Computed values

Within GGA-PBEsol, tetragonal Ba2YTaO6 (barium yttrium tantalate) (space group P4/mmm) (+1% uniaxial strain along [110]) (remark: doubtful) is found to have a reciprocal of the direction-averaged inverse hole effective mass of 0.696 m₀.
CoNiSn2 (space group Pnnm) was studied in GGA-PBEsol, where its formation energy per atom equals -0.20 eV/atom.
high quartz (silicon dioxide) (+0.8% biaxial strain in the (11-20) plane) was studied in non-SCC DFTB (tight binding), where its E(ε) − E(0) equals 1.128 meV atom⁻¹ and its mean in-plane stress σ_∥ (positive = tensile) equals 1.740 GPa.
Within GGA-PBEsol, Nb6AlSb (space group Pm-3) (+1.5% uniaxial strain along [111], other dimensions held) is found to have an average DOS within approximately ±0.2 eV of the Fermi level of 1.338 states/eV per atom, an E(ε) − E(0) of 2.819 meV atom⁻¹ and an axial stress under uniaxial loading (tensile positive) of 3.249 GPa.
Within PET-OMat-S (machine-learned potential), CrTaN2 (space group R-3m) is found to have a c44 of 151.3 GPa, a Poisson's ratio (Hill) of 0.327, a v_L (polycrystal) of 6.176 km/s, a transverse acoustic velocity v_T in polycrystalline form of 3.131 km/s and a Θ_D (elastic) of 490.5 K.
Within RPBE, rhombohedral Ca3 Cd1 Ce3 Pb1 (space group R-3m) is found to have a calculated bandgap of 0.00 eV.
Within GGA-PBE, monoclinic Bi1 Mn2 O7 V1 (space group Cm) (+2% biaxial strain in the (001) plane, other dimensions held) is found to have a conduction-band effective mass of 0.86 m₀.
Within GGA-PBEsol, Ga6P4SbAs (space group Pm) (-1.2% biaxial strain in the (001) plane) is found to have a cell volume per atom of 21.4 Å^3/atom.
Zn3CSe (space group Pmmm) was studied in LDA, where its formation energy per atom equals 0.28 eV/atom.
Within GGA-PBEsol, tetragonal As1 In2 P1 (space group P-4m2) (+2% uniaxial strain along [001]) is found to have a unit-cell parameter a of 4.200 Å, a unit-cell parameter c of 6.097 Å, a density of 5.180 g/cm³, a mean distance to the closest neighbouring atom of 2.580 Å, a min. P–1NN distance of 2.565 Å and a longest P–X distance (X = first-shell neighbor) of 2.565 Å.
hexagonal Ge1 O4 Si1 (space group P6_3mc) was studied in LDA+U, where its cell volume per atom equals 18.9 Å^3/atom.
Within PBE+SOC, a sheet of TaWS2Se2 (-0.8% uniaxial strain in its plane, at right angles to a shortest lattice vector) (remark: doubtful) is found to have a workfunction of 5.50 eV.
MgCrPBr (space group Pmm2) (+4.5% shear strain between [010] and [001]) was studied in GGA-PBEsol, where its total magnetic moment per atom equals 1.00 μB per atom.
Within PET-OMAD-S (machine-learned potential), tetragonal platinum monosulfide is found to have a lowest optical phonon frequency at Γ (imaginary shown as negative) of 105.8 1/cm.
beta-PtI2 (space group P21/c) (+1.5% shear strain between [100] and [010]) was studied in LDA, where its E(ε) − E(0) equals 0.609 meV atom⁻¹ and its stress in shear equals 0.467 GPa.
Within GGA-PBE, TaWMo2Si8 (space group Cmm2) (at 6 GPa) is found to have an average DOS within approximately ±0.4 eV of the Fermi level of 0.233 states/eV per atom.